[DD-PBE0] one added water molecule (whole or as two hydroxyls) in amorphous In-Ga oxide (In:Ga = 1:2), at a site beside a void where it rests at charge 0 as two hydroxyls, with O bonded to Ga at 1.85 Å, Ga at 2.02 Å, and O bonded to Ga at 1.84 Å, Ga at 1.87 Å, Fermi level at the conduction band minimum, against water vapour (remark: a learned potential made the glass; not checked against measurements, and a related check on crystals missed; without dispersion; one site in one model): defect formation energy, q = 0 = -1.63 eV
[PBE0-D3(BJ)//ωB97X-D3(BJ)] electron-induced dipolar dissociation (DD) of an isolated Fe(CO) molecule into [CO]⁺ and Fe⁻ (remark: not checked against measurements; a ground state's spin is unsure; the neutral has a lower form): thermochemical threshold at 0 K = 14.30 eV
[LAK + defect scattering theory] Al3Ta (I4/mmm), interstitial N, D022 structure (remark: not checked against measurements; only the initial slope, as a whole at.% may add far less; spin-orbit coupling would change it): Tr(Δρ_0)/(3c) (c → 0) = 36.8 μΩ cm per at.%
[(RPA+rSE)@PBEsol//r2SCAN+rVV10] (-111) surface of monoclinic HfO2, bare at first, after ligand exchange of 6.9 O per nm² at a ratio of 2 Br per O, reaction O(surface) + 2 HBr(g) → 2 Br(surface) + H2O(g), 1.31 nm² slab cell (remark: not checked against measurements; a rebuilt layer, which a real surface needn't reach; rSE may overbind here): mean ΔE_rxn from zero up to this coverage = -0.51 eV
[HSE06 on r2SCAN geometries] amorphous indium-zinc oxide (1:1 In:Zn), In atom (neighbours O at 2.14, 2.15, 2.21, 2.24, 2.28 and 2.31 Å; nearest metal Zn at 3.14 Å; 2.59 Å from the defect) at interstitial H (charge +1; as a hydroxyl; nearest metals Zn at 2.5 Å, In at 2.6 Å, In at 2.6 Å, Zn at 2.6 Å and Zn at 2.9 Å) (remark: such values missed their lab check, which had only other elements; a learned potential made the glass; includes a lasting rearrangement of the glass; the sign means little, as η is near 1): quadrupole coupling constant C_Q of ¹¹⁵In = 181 MHz, asymmetry η_Q of the quadrupole coupling tensor = 0.93
[HSE06] 1T-PtSe2 (monolayer, free-standing), defect: Al adatom (remark: depends on the cell's size; the same atoms are lower as another defect; a hybrid suits the metal reservoir poorly; not checked against measurements): E_f(q = 0), μ_Al = μ(fcc Al) = 1.07 eV
[LAK on r2SCAN geometries] amorphous indium-zinc oxide (5:1 In:Zn), O atom (bonded to 2 In and 1 Zn; 2.75 Å from the defect) at an O vacancy holding two H (charge 0; as two H on metals; the missing O was bonded to 4 In and 1 Zn; nearest metals Zn at 1.7 Å, In at 2.4 Å, In at 2.6 Å, In at 2.7 Å and In at 2.7 Å) (remark: such values missed their lab check; a learned potential made the glass): ¹⁷O quadrupole coupling C_Q (eQV_zz/h) = 4.68 MHz
[CCSD(T)//ωB97X-D3(BJ)] loss of Cl⁻ from AgCl(C2H4) on gas-phase electron attachment to leave neutral Ag(C2H4) (remark: not checked against measurements): thermochemical threshold at 0 K = 0.69 eV
[CCSD(T)//ωB97X-D3(BJ)] the gas-phase dissociative electron attachment e⁻ + BH2(PH3) → BH2⁻ + PH3 (remark: not checked against measurements; a ground state's spin is unsure): thermochemical threshold at 0 K = 1.20 eV
[RPBE on rescaled r2SCAN geometries] CuAl2 (I4/mcm) (remark: not checked against measurements): area-normalized bulk ballistic conductance G_bal/A along [110] at 300 K = 0.882 ×10¹⁵ S/m²
[r2SCAN+rVV10 + spin-orbit coupling] Fe_W point defect in suspended monolayer 2H-WSe2 (remark: such values missed their lab check): charge-state transition level (+/0) referenced to the VBM = 0.02 eV, charge-state transition level (+/0) under the CBM = 1.39 eV, (+1/0) transition level referenced to vacuum = -5.06 eV, charge-state transition level (0/-) referenced to the VBM = 0.83 eV, charge-state transition level (0/-) under the CBM = 0.58 eV, (0/-1) transition level referenced to vacuum = -4.26 eV
[r2SCAN+rVV10//rev-vdW-DF2] the reaction SiH3Cl* → SiH3* + Cl* on Si-terminated CoSi2(111) precovered with 16.1 Si per nm², 1.12 nm² cell (remark: the same calculation in rev-vdW-DF2 missed its lab check on clean surfaces' barriers): E_a from the adsorbed reactant = 0.80 eV, reverse activation energy relative to the separately adsorbed products = 1.95 eV, saddle-point energy with respect to the gaseous reactant = 0.52 eV, transition-state energy relative to that on the clean surface, both referenced to the gas phase = 0.02 eV
[transition-state theory on optB88-vdW//r2SCAN+rVV10] Cl-capped silicon (100)-(2×1) surface, one Cl on each atom of the dimers, GeCl4 adsorbed, in-plane cell area 1.18 nm² (remark: not checked against measurements): log10 k_des (k_des in s⁻¹) for desorption of the intact molecule at 150 °C = 12.3, log10 k_des (k_des in s⁻¹) for desorption of the intact molecule at 250 °C = 13.0
[rev-vdW-DF2] breakdown of CH2NH already adsorbed on molybdenum (111) into CH2* and NH* (remark: this method missed its lab check): E_a from the adsorbed reactant = 0.90 eV, saddle-point energy with respect to the gaseous reactant = -1.48 eV
[rev-vdW-DF2//r2SCAN+rVV10] H-capped germanium (100)-(2×1) surface, one H on each atom of the dimers, reaction GeH4 → GeH3* + H*, in-plane cell area 1.28 nm² (remark: not checked against measurements): reaction energy from the separated reactants to the adsorbed products = -0.23 eV
[r²SCAN] C1 (CaF2-type) NiSi2 with Al substituted on Si sites at the Σ11 (113)[1-10] symmetric tilt grain boundary, solute on the Si site 1.3 Å away from the interface plane, boundary area of 0.72 nm² per solute atom (remark: not checked against measurements): E_seg relative to a substitutional site in bulk NiSi2 (negative if bound) = 0.28 eV
[r2SCAN-D4//ωB97X-D3(BJ)] the gas-phase dissociative electron attachment e⁻ + Ni(dmamp) → Ni⁻ + dmamp, dmamp: 1-dimethylamino-2-methyl-2-propoxo (remark: not checked against measurements; the double hybrid and the other functionals disagree): thermochemical threshold at 0 K = 2.56 eV
[r²SCAN] amorphous InGaZnO4 of low density (5.53 g/cm³), O atom (bonded to 1 Ga and 2 Zn; 3.34 Å from the defect) at an O vacancy holding two H (charge 0; as two H on metals; the missing O was bonded to 1 Ga and 2 Zn; nearest metals Zn at 1.7 Å, Ga at 2.2 Å, Zn at 2.6 Å, Zn at 3.3 Å and Ga at 3.7 Å) (remark: such values missed their lab check; a learned potential made the glass; includes a lasting rearrangement of the glass): ¹⁷O quadrupole coupling C_Q (eQV_zz/h) = 5.59 MHz, asymmetry η_Q of the quadrupole coupling tensor = 0.43
[ωB97M-V/SMD//B3LYP-D4] third transition state in the aqueous oxidation of the In-N bond of In(OH)2(H2O)-NH2 (a cluster model of InN) by Br2, 3 further explicit waters, etchant at 1 mol/L, multistep oxidation; at this point: In-Br forms: Wiberg bond order between the central In and the leaving N = 0.29, partial charge on the central In from IAO population analysis = 1.50 e, charge of the departing N atom in the intrinsic atomic orbital basis = -0.69 e, In-Br Wiberg bond order (forming bond) = 0.22
[scalar-relativistic LDA] Sc–Ni pair (neutral atoms, isolated), zero of energy at infinitely separated atoms, lowest electronic state obtained (remark: not checked against measurements): two-body interaction energy at 1.1 Å separation = 31.76 eV, two-body interaction energy at 1.2 Å separation = 16.45 eV, two-body interaction energy at 1.3 Å separation = 7.280 eV, two-body interaction energy at 1.4 Å separation = 1.818 eV, two-body interaction energy at 1.5 Å separation = -1.320 eV, two-body interaction energy at 1.6 Å separation = -3.091 eV
[HSE06 + Boltzmann transport with a constant mean free path] BaSi2 (P6/mmm), at the r2SCAN equilibrium geometry (remark: not checked against measurements; the lattice has imaginary phonons at 295 K in one or more functionals): relative resistivity change in a transverse magnetic field (orbital effect, averaged over three axes, B times mean free path of 100 T nm) = 1.2 %, relative resistivity change in a transverse magnetic field (orbital effect, averaged over three axes, B times mean free path of 1000 T nm) = 47 %, relative resistivity change from orbital motion in a longitudinal magnetic field, averaged over three axes at Bℓ = 100 T nm = 0.85 %, relative resistivity change from orbital motion in a longitudinal magnetic field, averaged over three axes at Bℓ = 1000 T nm = 29 %
[r2SCAN+rVV10] lone ruthenium atom on rhodium (111) carrying 25% of a monolayer of chlorine (remark: not checked against measurements; the adatom is metastable, as it's lower once it enters or rearranges the surface; it may sink or react before it hops; functionals disagree on its spin; the slab's magnetism may be an artefact; the added element's arrangement is assumed): activation energy for adatom hopping along the easiest direction = 0.446 eV
[ωB97M-V/C-PCM//B3LYP-D4] H3PO4-assisted hydrolysis of the Si–N bond of Si(OH)2-NH in the Si(OH)2NH(SiH2NH)2 ring (a silicon nitride cluster model) in aqueous solution, 3 additional explicit water molecules, 1 M etchant, associative mechanism (remark: this method missed its lab check; the change with temperature is unreliable; ωB97M-V's Si-N barriers are far below those from measured etch rates): log10(k_Eyring/s⁻¹) per bond at 80 °C with 1 mol/L etchant = 3.9, log10(k_Eyring/s⁻¹) per bond at 160 °C with 1 mol/L etchant = 3.8
[HSE06//r2SCAN+rVV10] initially bare bixbyite Y2O3(111), after replacing 0.5 O per nm² by 2 Cl each, reaction O(surface) + 2 HCl(g) → 2 Cl(surface) + H2O(g), 1.94 nm² cell (remark: not checked against measurements): mean ΔE_rxn from zero up to this coverage = -3.64 eV